Calculated properties

r2SCAN meta-GGA gives Nb4Mn4Ru4AlGa3 (P-43m) (remark: doubtful: it includes the strain energy of another functional's geometry) a mixing energy relative to NbMnRuGa and NbMnRuAl in the F$\bar{4}$3m structure of -1.229 meV atom⁻¹.